According to PBEsol, the Ba-Zn-Cd compound BaZnCd [C2/m, No. 12] (fixed BaZnIn cell) has a resistivity at 300 K of 71.4 μΩ cm. According to PBEsol, orthorhombic NiGe [Pnma] has a resistivity at 300 K of 10.3 μΩ cm. When NiGe (Pnma) is measured, the resistivity is 16 μΩ cm (film, germanide formed on Ge at 300-500 C).